Simulation summary

The Al-Al pair (AlSi–AlSi) in alpha-quartz silicon dioxide (ground-state structure at each charge state q) was studied in HSEsol (remark: not checked against measurements), where its relaxation volume in charge state +1 with the Fermi level at the valence band maximum equals 18.9 Å^3 and its V$_{rel}$ (q = +1, E$_{F}$ = CBM) equals 35.5 Å^3.

Within DD-r2SCAN, F on O's site next to Nb on Zr's site in monoclinic ZrO2 (P21/c) (in its lowest form at each charge) (remark: not checked against measurements) is found to have a relaxation volume in charge state +1 with the Fermi level at the valence band maximum of -2.3 Å^3 and a V$_{rel}$ (q = +1, E$_{F}$ = CBM) of -2.0 Å^3.

An In interstitial (In$_{\mathrm{i}}$) in indium(III) phosphide (ground-state structure at each charge state q) was studied in r²SCAN, where its relaxation volume in charge state +1 with the Fermi level at the valence band maximum equals 32.2 Å^3, its V$_{rel}$ (q = +1, E$_{F}$ = CBM) equals 45.9 Å^3, its dE_f/dε_∥ ((001) biaxial strain, tension positive, charge state +1, E$_{F}$ = E$_{VBM}$) equals -125 meV/% and its strain derivative of the defect formation energy under uniaxial tension along [110], charge state +1, Fermi level at the VBM equals -62 meV/%.

O at a vacancy of Pt near Pt on Si's site in PtSi (Pnma) was studied in GGA-PBEsol (remark: the crystal distorts easily, so it may depend on the cell; may depend on the cell's size), where its relaxation volume in a 192-site supercell equals -0.6 Å^3, its nearest defect atom–Si distance equals 1.73 Å and its Bader charge of the O defect atom equals -1.72 e.